LDA gives V8Ga4BC3 (R3m) (remark: doubtful: it includes the strain energy of another functional's geometry) an E_mix (ref. V2GaC and V2GaB, both R3m) of -6.150 meV atom⁻¹.